Calculations on the (11-20) surface of Ag2CuAl2 in R3m (5.7 Å film) with DFT (r2SCAN) yield a density of states within about 0.2 eV of the Fermi energy of 0.208 states/eV per atom.
Calculations on a (100)-oriented film of SrAu2Al2 (about 9 Å thick (on the ordered crystal's own axes), with Ge for the outermost Al) with DFT (PBEsol) (remark: doubtful) yield a density of states within about 0.2 eV of the Fermi energy of 0.514 states/eV per atom.